According to r²SCAN, an ultrathin sheet of GeS₃Sn (+3% in-plane biaxial strain) has an electron affinity of 3.84 eV.
According to PET-MAD-S 1.6+D3(BJ) (machine-learned potential), AtCN in R3m, #160 has a bulk modulus of 22 GPa.